r2SCAN meta-GGA run on GeNi2SiTi (P4/mmm), 2/2 SL finished: electronic DOS in a window of about ±0.4 eV centered on the Fermi energy = 0.696 states/eV per atom
DFT-LDA run on SnTi6Zn (P4/mmm), 2/2 SL finished: electronic DOS in a window of about ±0.4 eV centered on the Fermi energy = 1.347 states/eV per atom
DFT (PBEsol) run on AgAsSe (Pnma) finished: calculated VBM–CBM gap = 0.00 eV
HSE06 hybrid DFT run on Hf3Zr3Ge2N (P-31m), 2 + 2 superlattice finished: mean atomic volume = 20.0 Å³ per atom